First-principles data

At the PBE level, V_Ge⁰ (site 5 of 9) in Ge₃Si (P3m1, #156) (36-site supercell) shows a mean radial displacement of the defect's first coordination shell (positive outward) of -0.620 Å and a maximum displacement of a host atom from its unrelaxed position of 2.322 Å. At the r2SCAN level, the (110) surface of chalcopyrite AgGaSe2 (I-42d) (4.2 Å film) shows an IP of 6.3 eV. According to r2SCAN+D3(BJ), In₂Ga₄Se₃S₃ (Cm, #8) has an electron effective mass of 0.19 m_e. According to PBEsol, a vanadium atom occupying a Hf lattice site in HfTiN₂ (hafnium titanium nitride) (P4/mmm, #123) (1-in-8 replacement) has a unit cell dimension a of 3.076 Å, a unit cell dimension c of 4.339 Å, a ⟨d_NN⟩ (dopant site, 6-fold coordination) of 2.144 Å and a per-atom volume change ΔV/V_0 of -1.719 %. According to revPBE+D3(BJ), BaSnGe₂ (barium tin germanide) (Cmcm, #63) has a heat of formation of -0.4 eV atom⁻¹. At the PBE0@PBE level, Al3As2Sb (Imm2) shows a computed max. energy gap near E_F of 2.284 eV and a computed energy gap between occupied and unoccupied states of 2.284 eV. At the AM05 level, SiO₂ (I-4, #82) (remark: doubtful: it includes the strain energy of another functional's geometry) shows a heat of formation of -2.6 eV atom⁻¹. As measured, SiO2 (low quartz (α-quartz), P3121) has a formation enthalpy of -910.9 kJ/mol (298 K). According to PET-OMat-S (machine-learned potential), MnZrO3 (R3c) (remark: not the ground state) has a G_Hill of 64.98 GPa, an aggregate Young's modulus Y (VRH) of 171.6 GPa, an elastic stiffness constant C11 of 260.9 GPa, an elastic stiffness constant C12 of 134.9 GPa, an elastic stiffness constant C13 of 109.5 GPa and an elastic stiffness constant C33 of 218.1 GPa.